DFT results

According to r2SCAN, the neutral v_N defect in Be₄AlC₂N [P3m1] has a change of the net moment by a vacancy of 0.00 μB.
According to r2SCAN, the neutral v_N defect in Ni₄Pt₂In₂N (nickel platinum indium nitride) [P4/mmm] has a change of the net moment by a vacancy of 0.00 μB.
According to r²SCAN+U, the neutral Va_V defect in LiMg₂AlV₄O₈ [I4̄2d] has a change of the net moment by a vacancy of 1.02 μB.
According to r2SCAN, a neutral Ga vacancy in Gd12Ga4O23 [Pm] has a change of the net moment by a vacancy of -1 μB.
According to r2SCAN, the neutral v_S defect in CoAsS [P2₁3] has a change of the net moment by a vacancy of 0.00 μB.
At the r2SCAN level, the neutral v_Zn defect in Ba₂ZnAlF₉ (barium zinc aluminum fluoride) [Pnma] shows a change of the net moment by a vacancy of 2 μB.
According to PBEsol, the neutral v_Hf defect in Hf₂Sb (hafnium antimonide) [I4/mmm] has a change of the net moment by a vacancy of 0.00 μB.
According to r2SCAN, a neutral Fe vacancy in MnFe3Al4 [P4/mmm] has a change of the net moment by a vacancy of -2.19 μB.